Computed values

1. NaTa3O8 (space group P21/c): HSE06 calculated band gap 5.2 eV